Relaxed structures from a DFT study of the reaction Si3H8(g) + H* → Si2H5* + SiH4(g) (exchange with a surface group; the molecule's Si atom gives one of its own H atoms to the leaving group, and takes the surface's) at a surface Ge atom on H-covered Ge(001)-2×1

They can include metastable forms and reference structures, such as a clean host or a free molecule. Learned potentials proposed many of the starting structures, and made any amorphous part.

A slab (Ge112H56Si3), relaxed in r2SCAN+rVV10 with the first 64 atoms held:
171
Lattice="16.001 0 0 0 16.001 0 0 0 27.5" pbc="T T F"
H 2 0.829 6
H 6 0.829 6
H 10.001 0.829 6
H 14.001 0.829 6
H 2 3.171 6
H 6 3.171 6
H 10.001 3.171 6
H 14.001 3.171 6
H 2 4.829 6
H 6 4.829 6
H 10.001 4.829 6
H 14.001 4.829 6
H 2 7.171 6
H 6 7.171 6
H 10.001 7.171 6
H 14.001 7.171 6
H 2 8.83 6
H 6 8.83 6
H 10.001 8.83 6
H 14.001 8.83 6
H 2 11.172 6
H 6 11.172 6
H 10.001 11.172 6
H 14.001 11.172 6
H 2 12.83 6
H 6 12.83 6
H 10.001 12.83 6
H 14.001 12.83 6
H 2 15.172 6
H 6 15.172 6
H 10.001 15.172 6
H 14.001 15.172 6
Ge 2 2 7
Ge 6 2 7
Ge 10.001 2 7
Ge 14.001 2 7
Ge 2 6 7
Ge 6 6 7
Ge 10.001 6 7
Ge 14.001 6 7
Ge 2 10.001 7
Ge 6 10.001 7
Ge 10.001 10.001 7
Ge 14.001 10.001 7
Ge 2 14.001 7
Ge 6 14.001 7
Ge 10.001 14.001 7
Ge 14.001 14.001 7
Ge 0 2 8.414
Ge 4 2 8.414
Ge 8.001 2 8.414
Ge 12.001 2 8.414
Ge 0 6 8.414
Ge 4 6 8.414
Ge 8.001 6 8.414
Ge 12.001 6 8.414
Ge 0 10.001 8.414
Ge 4 10.001 8.414
Ge 8.001 10.001 8.414
Ge 12.001 10.001 8.414
Ge 0 14.001 8.414
Ge 4 14.001 8.414
Ge 8.001 14.001 8.414
Ge 12.001 14.001 8.414
Ge 4.032 0 9.823
Ge 7.969 0.001 9.823
Ge 12.032 0 9.823
Ge 15.969 0 9.822
Ge 4.032 4 9.823
Ge 7.968 4 9.823
Ge 12.03 3.999 9.821
Ge 15.969 3.999 9.82
Ge 4.032 8.001 9.824
Ge 7.969 8.001 9.823
Ge 12.032 8 9.823
Ge 15.97 8.001 9.822
Ge 4.033 12 9.824
Ge 7.968 12.001 9.823
Ge 12.031 12.001 9.821
Ge 15.97 12.001 9.821
Ge 1.999 0.001 11.149
Ge 1.998 3.996 11.145
Ge 9.999 4 11.149
Ge 2 12.001 11.148
Ge 10 12.002 11.149
Ge 10 0.001 11.151
Ge 2 8.001 11.151
Ge 10 8.001 11.151
Ge 6.001 0.001 11.321
Ge 14.001 0 11.321
Ge 6.001 4.002 11.324
Ge 14 3.996 11.315
Ge 6.001 8.001 11.323
Ge 14.001 8.001 11.319
Ge 6.001 11.998 11.325
Ge 14.001 12.004 11.315
Ge 2 2 12.513
Ge 10 2.001 12.514
Ge 1.996 5.996 12.506
Ge 9.999 5.999 12.514
Ge 2.001 10.003 12.514
Ge 10 10.003 12.513
Ge 1.998 14.001 12.51
Ge 10 14.001 12.514
Ge 6 2.001 12.785
Ge 14 2 12.783
Ge 6.002 6.003 12.788
Ge 13.999 5.994 12.774
Ge 6.002 9.997 12.792
Ge 14.002 10.006 12.775
Ge 6.002 14.001 12.783
Ge 14.001 14 12.783
Ge 0.118 1.999 14.073
Ge 3.881 2 14.075
Ge 8.119 2.003 14.076
Ge 11.883 2 14.073
Ge 0.111 5.993 14.063
Ge 3.877 5.993 14.065
Ge 8.121 6.001 14.082
Ge 11.887 5.995 14.065
Ge 0.114 10.008 14.068
Ge 3.882 10.001 14.08
Ge 8.123 10.003 14.08
Ge 11.889 10.007 14.065
Ge 0.118 14 14.074
Ge 3.882 14.002 14.066
Ge 8.119 14.001 14.076
Ge 11.883 14.001 14.073
Ge 0.752 -0.001 15.334
Ge 8.754 0.001 15.335
Ge 11.249 0 15.334
Ge 0.75 4 15.333
Ge 3.246 4 15.336
Ge 8.754 4.001 15.341
Ge 11.25 4.001 15.335
Ge 0.726 7.999 15.319
Ge 3.213 7.99 15.305
Ge 8.785 8.003 15.325
Ge 11.275 8.001 15.32
Ge 0.753 12.001 15.339
Ge 3.249 12.007 15.332
Ge 8.755 12.003 15.34
Ge 11.251 12.002 15.335
Ge 3.248 15.999 15.333
H 5.996 6.376 16.615
H 5.93 9.788 16.59
H 8.219 0 16.778
H 11.786 0 16.776
H 0.209 4.002 16.773
H 3.784 4.007 16.777
H 8.217 4 16.783
H 11.791 4.004 16.775
H 0.206 7.997 16.767
H 3.714 7.963 16.761
H 8.292 8.011 16.784
H 11.807 8 16.763
H 0.218 11.998 16.781
H 3.8 12.032 16.768
H 8.219 12.002 16.782
H 11.792 12 16.775
H 0.216 15.999 16.776
H 3.785 15.996 16.775
Si 5.953 6.923 17.999
Si 5.894 9.275 17.99
H 2.763 9.874 18.319
H 4.744 6.376 18.672
H 7.153 6.437 18.73
H 7.104 9.797 18.685
Si 4.002 10.086 19.111
H 4.133 11.537 19.404
H 3.862 9.359 20.401

A slab (Ge112H56Si3), relaxed in r2SCAN+rVV10 with the first 64 atoms held:
171
Lattice="16.001 0 0 0 16.001 0 0 0 27.5" pbc="T T F"
H 2 0.829 6
H 6 0.829 6
H 10.001 0.829 6
H 14.001 0.829 6
H 2 3.171 6
H 6 3.171 6
H 10.001 3.171 6
H 14.001 3.171 6
H 2 4.829 6
H 6 4.829 6
H 10.001 4.829 6
H 14.001 4.829 6
H 2 7.171 6
H 6 7.171 6
H 10.001 7.171 6
H 14.001 7.171 6
H 2 8.83 6
H 6 8.83 6
H 10.001 8.83 6
H 14.001 8.83 6
H 2 11.172 6
H 6 11.172 6
H 10.001 11.172 6
H 14.001 11.172 6
H 2 12.83 6
H 6 12.83 6
H 10.001 12.83 6
H 14.001 12.83 6
H 2 15.172 6
H 6 15.172 6
H 10.001 15.172 6
H 14.001 15.172 6
Ge 2 2 7
Ge 6 2 7
Ge 10.001 2 7
Ge 14.001 2 7
Ge 2 6 7
Ge 6 6 7
Ge 10.001 6 7
Ge 14.001 6 7
Ge 2 10.001 7
Ge 6 10.001 7
Ge 10.001 10.001 7
Ge 14.001 10.001 7
Ge 2 14.001 7
Ge 6 14.001 7
Ge 10.001 14.001 7
Ge 14.001 14.001 7
Ge 0 2 8.414
Ge 4 2 8.414
Ge 8.001 2 8.414
Ge 12.001 2 8.414
Ge 0 6 8.414
Ge 4 6 8.414
Ge 8.001 6 8.414
Ge 12.001 6 8.414
Ge 0 10.001 8.414
Ge 4 10.001 8.414
Ge 8.001 10.001 8.414
Ge 12.001 10.001 8.414
Ge 0 14.001 8.414
Ge 4 14.001 8.414
Ge 8.001 14.001 8.414
Ge 12.001 14.001 8.414
Ge 4.032 0 9.822
Ge 7.97 0 9.822
Ge 12.031 0 9.822
Ge 15.967 0 9.82
Ge 4.031 4 9.823
Ge 7.969 4 9.823
Ge 12.032 4 9.822
Ge 15.97 4 9.822
Ge 4.032 8 9.824
Ge 7.969 8.001 9.824
Ge 12.032 8 9.823
Ge 15.972 8 9.824
Ge 4.032 12 9.823
Ge 7.969 12.001 9.823
Ge 12.032 12.001 9.822
Ge 15.97 12 9.822
Ge 1.998 0 11.145
Ge 2 4.001 11.15
Ge 10 4 11.149
Ge 2 12 11.148
Ge 10.001 12.001 11.149
Ge 10 0 11.151
Ge 2.002 8.001 11.153
Ge 10.001 8 11.151
Ge 6.002 0 11.32
Ge 14 0 11.319
Ge 6 4.001 11.321
Ge 14.001 3.999 11.319
Ge 6 8.001 11.324
Ge 14.002 8 11.32
Ge 6 12 11.322
Ge 14.001 12.001 11.319
Ge 1.997 1.998 12.509
Ge 10 2 12.514
Ge 2.003 5.999 12.516
Ge 10 5.999 12.513
Ge 2.002 10.002 12.515
Ge 10.001 10.002 12.512
Ge 1.997 14.002 12.507
Ge 10 14 12.513
Ge 6 2 12.782
Ge 14 1.999 12.781
Ge 6 6 12.786
Ge 14.002 5.999 12.781
Ge 5.999 10.002 12.788
Ge 14.002 10.001 12.78
Ge 6.002 14.001 12.781
Ge 14 14.001 12.78
Ge 0.116 1.999 14.07
Ge 3.88 1.996 14.065
Ge 8.118 2.001 14.074
Ge 11.883 2 14.072
Ge 0.117 5.998 14.071
Ge 3.885 5.995 14.08
Ge 8.118 5.998 14.075
Ge 11.885 5.998 14.07
Ge 0.117 10.002 14.071
Ge 3.883 10.005 14.08
Ge 8.119 10.005 14.074
Ge 11.885 10.002 14.069
Ge 0.116 14.002 14.069
Ge 3.88 14.004 14.062
Ge 8.118 14 14.074
Ge 11.883 14.001 14.07
Ge 0.752 -0.001 15.331
Ge 8.754 0 15.333
Ge 11.249 -0.001 15.332
Ge 0.75 3.998 15.332
Ge 3.245 3.99 15.331
Ge 8.756 4 15.337
Ge 11.251 4 15.334
Ge 0.747 8 15.331
Ge 3.241 8 15.328
Ge 8.761 8.002 15.322
Ge 11.255 8 15.328
Ge 0.749 12.003 15.331
Ge 3.243 12.012 15.33
Ge 8.757 12.002 15.337
Ge 11.252 12.001 15.332
Ge 3.247 15.999 15.329
H 5.971 9.908 16.714
H 8.223 -0.001 16.776
H 0.214 3.997 16.775
H 3.78 3.96 16.773
H 8.222 4 16.78
H 11.787 4.001 16.776
H 6.026 6.084 16.775
H 0.216 7.999 16.776
H 3.764 8.007 16.774
H 8.235 8.001 16.768
H 11.782 8.002 16.774
H 0.215 12.004 16.774
H 3.774 12.044 16.772
H 8.229 12 16.781
H 11.788 12.002 16.775
H 0.216 15.998 16.774
H 3.786 15.996 16.77
H 11.785 15.999 16.775
Si 5.743 6.097 18.237
Si 5.72 9.959 18.181
H 4.273 6.031 18.432
H 4.254 10.036 18.407
H 6.347 11.192 18.724
H 6.354 4.889 18.852
Si 6.55 8.047 19.244
H 8.037 8.057 19.265
H 6.078 8.062 20.658

A slab (Ge112H56Si3), relaxed in r2SCAN+rVV10 with the first 64 atoms held:
171
Lattice="16.001 0 0 0 16.001 0 0 0 27.5" pbc="T T F"
H 2 0.829 6
H 6 0.829 6
H 10.001 0.829 6
H 14.001 0.829 6
H 2 3.171 6
H 6 3.171 6
H 10.001 3.171 6
H 14.001 3.171 6
H 2 4.829 6
H 6 4.829 6
H 10.001 4.829 6
H 14.001 4.829 6
H 2 7.171 6
H 6 7.171 6
H 10.001 7.171 6
H 14.001 7.171 6
H 2 8.83 6
H 6 8.83 6
H 10.001 8.83 6
H 14.001 8.83 6
H 2 11.172 6
H 6 11.172 6
H 10.001 11.172 6
H 14.001 11.172 6
H 2 12.83 6
H 6 12.83 6
H 10.001 12.83 6
H 14.001 12.83 6
H 2 15.172 6
H 6 15.172 6
H 10.001 15.172 6
H 14.001 15.172 6
Ge 2 2 7
Ge 6 2 7
Ge 10.001 2 7
Ge 14.001 2 7
Ge 2 6 7
Ge 6 6 7
Ge 10.001 6 7
Ge 14.001 6 7
Ge 2 10.001 7
Ge 6 10.001 7
Ge 10.001 10.001 7
Ge 14.001 10.001 7
Ge 2 14.001 7
Ge 6 14.001 7
Ge 10.001 14.001 7
Ge 14.001 14.001 7
Ge 0 2 8.414
Ge 4 2 8.414
Ge 8.001 2 8.414
Ge 12.001 2 8.414
Ge 0 6 8.414
Ge 4 6 8.414
Ge 8.001 6 8.414
Ge 12.001 6 8.414
Ge 0 10.001 8.414
Ge 4 10.001 8.414
Ge 8.001 10.001 8.414
Ge 12.001 10.001 8.414
Ge 0 14.001 8.414
Ge 4 14.001 8.414
Ge 8.001 14.001 8.414
Ge 12.001 14.001 8.414
Ge 4.032 0 9.822
Ge 7.969 0 9.822
Ge 12.032 0 9.822
Ge 15.97 0 9.822
Ge 4.03 4 9.822
Ge 7.968 4 9.821
Ge 12.033 3.999 9.821
Ge 15.97 4 9.822
Ge 4.032 8.001 9.823
Ge 7.969 8.001 9.823
Ge 12.031 8.001 9.823
Ge 15.97 8.001 9.823
Ge 4.031 12 9.823
Ge 7.969 12.001 9.822
Ge 12.032 12 9.823
Ge 15.969 12 9.823
Ge 2 0 11.149
Ge 10.001 0.001 11.148
Ge 2 4 11.149
Ge 10 3.997 11.144
Ge 2 12 11.15
Ge 10 12.001 11.15
Ge 2 8.001 11.15
Ge 10 8.003 11.152
Ge 6 0 11.32
Ge 14.001 0.001 11.32
Ge 5.999 3.999 11.319
Ge 14.002 3.999 11.319
Ge 6.001 8.002 11.322
Ge 14 8.001 11.321
Ge 6.001 12 11.322
Ge 14 12 11.321
Ge 2 2 12.513
Ge 10.001 2.001 12.513
Ge 1.999 6 12.513
Ge 10 5.996 12.505
Ge 2 10.001 12.514
Ge 9.999 10.004 12.518
Ge 2 14.001 12.513
Ge 10 14.002 12.51
Ge 6.001 2 12.783
Ge 14 2 12.783
Ge 5.998 5.999 12.78
Ge 14.003 5.998 12.78
Ge 6.002 10.002 12.787
Ge 14 10.001 12.786
Ge 6 14.001 12.783
Ge 14.002 14.001 12.781
Ge 0.118 2 14.072
Ge 3.882 2 14.072
Ge 8.119 2.001 14.073
Ge 11.882 2.001 14.074
Ge 0.118 6 14.073
Ge 3.882 6 14.072
Ge 8.118 5.995 14.063
Ge 11.882 5.993 14.062
Ge 0.118 10 14.074
Ge 3.882 10.001 14.074
Ge 8.119 10.003 14.083
Ge 11.882 10.003 14.078
Ge 0.118 14.001 14.072
Ge 3.882 14 14.073
Ge 8.119 14.002 14.07
Ge 11.883 14.003 14.068
Ge 0.752 0 15.333
Ge 3.247 0 15.334
Ge 8.753 0 15.332
Ge 11.248 -0.001 15.333
Ge 0.752 4 15.333
Ge 3.247 4 15.333
Ge 8.753 4.002 15.335
Ge 11.247 4.001 15.335
Ge 0.752 8 15.334
Ge 3.248 8 15.334
Ge 8.748 7.99 15.328
Ge 11.248 7.989 15.321
Ge 0.751 12.001 15.334
Ge 3.246 12.001 15.335
Ge 8.754 12.01 15.341
Ge 11.251 12.009 15.337
H 0.216 -0.001 16.775
H 3.783 0.001 16.776
H 0.216 3.999 16.775
H 3.784 4.001 16.775
H 8.214 4.006 16.776
H 11.786 4.009 16.776
H 0.215 7.999 16.776
H 3.785 7.999 16.776
H 8.188 7.973 16.76
H 11.818 7.977 16.751
H 0.212 12.001 16.776
H 3.782 12.002 16.777
H 8.213 12.027 16.781
H 11.802 12.025 16.774
H 8.217 15.999 16.774
H 11.785 15.998 16.775
H 10.017 9.939 17.393
H 9.9 6.508 18.385
Si 9.934 9.686 18.858
H 11.976 7.292 19.336
Si 10.501 7.467 19.349
H 8.531 9.949 19.279
H 12.778 10.929 19.428
H 11.026 12.572 19.687
Si 11.399 11.156 19.933
H 10.006 7.14 20.712
H 11.386 10.907 21.397

A slab (Ge112H52Si2), relaxed in r2SCAN+rVV10 with the first 64 atoms held:
166
Lattice="16.001 0 0 0 16.001 0 0 0 27.5" pbc="T T F"
H 2 0.829 6
H 6 0.829 6
H 10.001 0.829 6
H 14.001 0.829 6
H 2 3.171 6
H 6 3.171 6
H 10.001 3.171 6
H 14.001 3.171 6
H 2 4.829 6
H 6 4.829 6
H 10.001 4.829 6
H 14.001 4.829 6
H 2 7.171 6
H 6 7.171 6
H 10.001 7.171 6
H 14.001 7.171 6
H 2 8.83 6
H 6 8.83 6
H 10.001 8.83 6
H 14.001 8.83 6
H 2 11.172 6
H 6 11.172 6
H 10.001 11.172 6
H 14.001 11.172 6
H 2 12.83 6
H 6 12.83 6
H 10.001 12.83 6
H 14.001 12.83 6
H 2 15.172 6
H 6 15.172 6
H 10.001 15.172 6
H 14.001 15.172 6
Ge 2 2 7
Ge 6 2 7
Ge 10.001 2 7
Ge 14.001 2 7
Ge 2 6 7
Ge 6 6 7
Ge 10.001 6 7
Ge 14.001 6 7
Ge 2 10.001 7
Ge 6 10.001 7
Ge 10.001 10.001 7
Ge 14.001 10.001 7
Ge 2 14.001 7
Ge 6 14.001 7
Ge 10.001 14.001 7
Ge 14.001 14.001 7
Ge 0 2 8.414
Ge 4 2 8.414
Ge 8.001 2 8.414
Ge 12.001 2 8.414
Ge 0 6 8.414
Ge 4 6 8.414
Ge 8.001 6 8.414
Ge 12.001 6 8.414
Ge 0 10.001 8.414
Ge 4 10.001 8.414
Ge 8.001 10.001 8.414
Ge 12.001 10.001 8.414
Ge 0 14.001 8.414
Ge 4 14.001 8.414
Ge 8.001 14.001 8.414
Ge 12.001 14.001 8.414
Ge 4.031 0 9.822
Ge 7.968 0 9.822
Ge 12.032 0 9.821
Ge 15.97 0.001 9.822
Ge 4.031 4 9.822
Ge 7.97 4 9.822
Ge 12.034 3.999 9.821
Ge 15.969 4.001 9.823
Ge 4.031 8.001 9.822
Ge 7.968 8.001 9.823
Ge 12.033 8.001 9.821
Ge 15.97 8.001 9.823
Ge 4.031 12 9.823
Ge 7.969 12 9.823
Ge 12.031 12 9.823
Ge 15.969 12 9.823
Ge 2 0.001 11.149
Ge 10.001 0.001 11.147
Ge 2 4 11.149
Ge 10.003 3.997 11.145
Ge 10.002 8.001 11.145
Ge 2.001 8.002 11.15
Ge 2 12 11.15
Ge 10 11.999 11.151
Ge 5.999 0 11.32
Ge 14.001 0.002 11.319
Ge 6 4 11.319
Ge 14 4.001 11.322
Ge 5.998 8.003 11.321
Ge 14.001 8 11.32
Ge 6 11.999 11.322
Ge 13.999 11.999 11.322
Ge 2 2.001 12.512
Ge 10 2 12.511
Ge 2 6.001 12.512
Ge 10.008 5.999 12.502
Ge 2.002 10.001 12.516
Ge 10 9.997 12.514
Ge 1.999 14.001 12.511
Ge 10.001 14.002 12.509
Ge 6 2 12.781
Ge 14 2.001 12.783
Ge 6.001 6.001 12.778
Ge 13.999 6.002 12.785
Ge 5.999 10.001 12.788
Ge 13.999 9.997 12.785
Ge 5.999 14.001 12.782
Ge 14 14.003 12.779
Ge 0.118 2.001 14.072
Ge 3.882 2 14.071
Ge 8.118 2.003 14.071
Ge 11.881 2.001 14.072
Ge 0.118 6 14.072
Ge 3.884 5.999 14.07
Ge 8.126 6.009 14.051
Ge 11.879 6.002 14.074
Ge 0.117 10 14.072
Ge 3.882 10.004 14.081
Ge 8.119 9.992 14.075
Ge 11.88 9.997 14.076
Ge 0.115 14.003 14.069
Ge 3.88 14.001 14.072
Ge 8.119 14.004 14.067
Ge 11.883 14.003 14.069
Ge 0.751 0 15.332
Ge 3.247 0.001 15.332
Ge 8.752 0.002 15.331
Ge 11.247 0 15.332
Ge 0.754 4.001 15.333
Ge 3.249 4.001 15.332
Ge 8.747 4.01 15.324
Ge 11.242 4.001 15.332
Ge 0.752 8 15.333
Ge 3.248 7.997 15.332
Ge 11.233 7.999 15.341
Ge 0.745 12.003 15.33
Ge 3.239 12.005 15.337
Ge 8.758 12.002 15.323
Ge 11.251 12.003 15.328
Ge 8.73 7.993 15.365
H 5.805 10.207 16.67
H 0.215 -0.001 16.774
H 3.782 0 16.775
H 8.216 -0.001 16.773
H 11.783 -0.001 16.774
H 0.218 4 16.775
H 3.786 4.003 16.774
H 8.212 4.011 16.766
H 11.776 4.003 16.775
H 0.218 7.998 16.776
H 3.783 7.987 16.776
H 11.771 7.997 16.783
H 0.209 12.004 16.772
H 3.761 12.017 16.784
H 8.236 12.016 16.768
H 11.782 12.005 16.772
H 6.883 6.592 17.511
Si 7.71 7.831 17.521
Si 6.332 9.675 17.956
H 8.737 7.682 18.587
H 7.097 10.75 18.635
H 5.182 9.291 18.816
